trigonal Al₄TeSeS₂ (P3m1) (at 1.5 GPa) was studied in PET-OMAD-S+D3(BJ) (machine-learned potential), where its lowest zone-center optical phonon frequency (negative if imaginary) equals 34.06 cm⁻¹.
rhombohedral In₇As₂Sb₅ (R3m) was studied in DFT (PBE), where its mean atomic volume equals 34.5 A^3/atom.
Within HSE06@PBE, tetragonal LuAlN₂ (I4₁/amd) (on the lattice of YAlN2) is found to have a calculated band-gap energy of 2.44 eV.
Within DFT (PBEsol), Ni2GaBi (Pmc21) (-2.4% uniaxial strain along [001]) is found to have a mean density of states in a window of roughly ±0.2 eV centred on EF of 0.344 states/eV per atom, an E(ε) − E(0) of 1.817 meV per atom and a uniaxial stress (tension positive) of -1.469 GPa.